zinc-blende GaAs (space group F-43m), vacancy of As, charge +1
functional: r²SCAN
remark: the vacancy's electrons may be shared out unevenly
average partial charge from Bader analysis of 2 gallium atoms 2.0 Å away from the defect center: 0.43 e
QTAIM charge of a single Ga atom 2.8 Å away from the defect centre: 0.59 e
QTAIM charge of a single Ga atom 2.9 Å away from the defect centre: 0.61 e
average partial charge from Bader analysis of 2 arsenic atoms 3.8 Å away from the defect center: -0.64 e
average partial charge from Bader analysis of 2 arsenic atoms 3.9 Å away from the defect center: -0.65 e
average partial charge from Bader analysis of 6 arsenic atoms 4.0 Å away from the defect center: -0.66 e

InGaZnO4 (amorphous, 6.9 surface OH per nm²), surface Ga atom (bonded to 3 O, and to F of the adsorbate; 1.2 Å below the adsorbate-free surface's top heavy atom) beside reacted HF (split into F (on Ga) and H (on O)), surface coverage 0.86 nm⁻²
functional: r2SCAN on r2SCAN+rVV10 geometries
remark: one small patch, and a learned potential made the glass; the surface is metastable, as it has a lower form; other products may be lower
Bader charge on Ga in the ground state: 1.94 e
final-state Bader charge of Ga, including the core-hole charge: 2.35 e

wurtzite gallium(III) nitride (space group P6_3mc), F at the N position adjacent to F at the N position, q = +2
functional: r²SCAN
QTAIM charge of a single Ga atom 1.7 Å away from the defect centre: 1.16 e
average partial charge from Bader analysis of 2 gallium atoms 2.5 Å away from the defect center: 1.63 e
average partial charge from Bader analysis of 2 gallium atoms 2.7 Å away from the defect center: 1.65 e
average partial charge from Bader analysis of 2 nitrogen atoms 2.7 Å away from the defect center: -1.58 e
QTAIM charge of a single Ga atom 3.2 Å away from the defect centre: 1.64 e
QTAIM charge of a single N atom 3.3 Å away from the defect centre: -1.60 e

monoclinic gallium(III) oxide, vanadium at the Ga position, charge +2, on the Ga site with 4 O at 1.84 to 1.87 Å, atom: Ga with 4 O at 1.82 to 1.93 Å, 3.1 Å from the defect
functional: r²SCAN
ground-state Bader charge of Ga: 1.92 e
Bader charge difference Δq of Ga (defective minus pristine crystal): 0.01 e